Simulation summary

Q: What does r²SCAN give for hafnium carbide (Hf6C5) in #12?
A: The calculated density is 12.51 g/cm3, the energy above the convex hull of competing phases is -14 meV atom⁻¹, the cohesive energy of the solid is 7.97 eV atom⁻¹ and the density of states at the Fermi level is 0.21 per eV per atom.

Q: What does r²SCAN give for calcium aluminum nitride (Ca3Al3N5) in #2?
A: The calculated density is 3.11 g/cm3, the energy above the convex hull of competing phases is -6 meV atom⁻¹ and the cohesive energy of the solid is 5.13 eV atom⁻¹.

Task: estimate the r2SCAN+rVV10 result for HfMo2 intermetallic in #194.
Answer: calculated density 11.51 g/cm3, energy above the convex hull of competing phases 26 meV atom⁻¹, cohesive energy of the solid 6.37 eV atom⁻¹ and density of states at the Fermi level 0.51 per eV per atom
Measurements on HfMo2 (phase not stated) find a density of 11.5 g/cm³ (approximate).

Q: What does r²SCAN give for strontium platinum boride (SrPt2B) in #180?
A: The calculated density is 11.64 g/cm3, the energy above the convex hull of competing phases is 40 meV atom⁻¹, the cohesive energy of the solid is 5.60 eV atom⁻¹ and the density of states at the Fermi level is 0.48 per eV per atom.

Task: estimate the r2SCAN+rVV10 result for WNi8 in I4/mmm.
Answer: calculated density 11.12 g/cm3, energy above the convex hull of competing phases 19 meV atom⁻¹, cohesive energy of the solid 5.31 eV atom⁻¹ and density of states at the Fermi level 1.00 per eV per atom

Q: What does r²SCAN give for CaIr3B2 in P6/mmm?
A: The calculated density is 13.32 g/cm3, the energy above the convex hull of competing phases is 10 meV atom⁻¹, the cohesive energy of the solid is 6.62 eV atom⁻¹ and the density of states at the Fermi level is 0.16 per eV per atom.

Q: What does r2SCAN+rVV10 give for scandium indium sulfide (ScIn3S6) in #146?
A: The calculated density is 4.43 g/cm3, the energy above the convex hull of competing phases is 29 meV atom⁻¹ and the cohesive energy of the solid is 4.17 eV atom⁻¹.

Task: estimate the r²SCAN result for zinc titanium oxide (Zn3Ti2O7) in #36.
Answer: calculated density 5.49 g/cm3, energy above the convex hull of competing phases 68 meV atom⁻¹ and cohesive energy of the solid 5.23 eV atom⁻¹